Calculated properties

Task: estimate the HSE06 on r2SCAN geometries result for an O atom (bonded to 2 Ga and 1 Zn; 3.08 Å from the defect) at interstitial H (charge -1; as H on metal; nearest metals Zn at 1.7 Å, Zn at 1.7 Å, Zn at 3.2 Å, Ga at 3.3 Å and Ga at 3.3 Å) in amorphous gallium-zinc oxide (1:1 Ga:Zn) (remark: such values missed their lab check; a learned potential made the glass; usually not the lowest form at this charge).
Answer: C_Q (e²qQ/h) of ¹⁷O -5.01 MHz

Task: estimate the r2SCAN+rVV10 result for orthorhombic antipolar ZrO2 (space group No. 61, Pbca) containing barium on 6.25% and tungsten on 6.25% of its cation sites (stress-free, Zr28Ba2W2O64 SQS supercell, one configuration).
Answer: effective coordination number of oxygen 3.2 and mean bond length around O 2.131 Å

Task: estimate the rev-vdW-DF2 result for CH3CH(CH3)OH adsorbed on Mo(110) with a precoverage of 1.8 CH2CHCHCH2 nm⁻² (lateral cell area: 1.12 nm²) (remark: the layer has a lower arrangement that the search missed).
Answer: q_ads (Bader) -0.09 e, work function change upon adsorption, ΔΦ -0.69 eV and highest unscaled harmonic adsorbate frequency ω_max 3252 1/cm

Task: estimate the HSE06 ΔSCF result for a Si atom (bonded to 4 O at 1.58 to 1.78 Å; 2.8 Å from the defect's centre; 5.4 Å into the amorphous SiO2 from the interface) at an O vacancy (charge +2; 5.7 Å into the amorphous SiO2 from the interface) in a stack of SiO2 on InGaZnO4 (both amorphous, model 2) (remark: atoms' shifts narrowly missed their lab check; one small model of the interface; atoms move off their sites; the frozen core made Si's shifts 12% too large in test molecules).
Answer: Si 2p binding energy shift with respect to the same atom without the defect 2.26 eV

Task: estimate the harmonic transition-state theory on RPBE//rev-vdW-DF2 result for the CH2CH* → CH2C* + H* step on the (001) face of Al/Cu-terminated η2-CuAl, indexed with b < c < a.
Answer: log10(k_1/s⁻¹), forward step, T = 200 °C -2.2, log10(k_1/s⁻¹), forward step, T = 300 °C 0.5, log10(k_1/s⁻¹), forward step, T = 400 °C 2.5 and log10 of the site-normalized backward rate constant in s⁻¹ at unit coverages, 300 °C 3.0

Q: What does RPBE at r2SCAN's lattice give for the (P_In–H_i) defect complex in indium phosphide (charge state +1, C_3v symmetry) (remark: further local modes may be missing)?
A: The d(H–P) at the defect (64-atom host supercell, 1 k-point) is 1.440 Å and the average distance between the defect P atom and 3 neighboring P atoms (64-site supercell, single k-point) is 2.276 Å.

Q: What does r²SCAN give for Mo-site Mn at the commensurate tetragonal MoSi2(110)/TiN(111) heterointerface, Ti-terminated on the TiN side (one solute per 0.71 nm² of interface, lattice-matched at 4:9 surface cells with a 0.1° twist, mismatch strain of 0.9% and 0.6% taken up by TiN) (remark: not checked against measurements; an idealized interface, with no sites tried inside the TiN)?
A: The ΔE_seg for the lowest-energy segregation site, bulk MoSi2 substitutional reference (negative = attractive) is -0.74 eV.

Q: What does transition-state theory on RPBE give for a single Ge adatom on Ru(0001), with a full layer of H in fcc hollows (remark: the same calculation in r2SCAN+rVV10 missed its lab check on barriers; the prefactor is assumed, and may be tenfold off)?
A: The k_hop per path along the easiest direction (T = 25 °C) is 0.0020 s⁻¹, the k_hop per path along the easiest direction (T = 100 °C) is 3.2 s⁻¹, the k_hop per path along the easiest direction (T = 250 °C) is 16000 s⁻¹ and the k_hop per path along the easiest direction (T = 400 °C) is 1.9e+06 s⁻¹.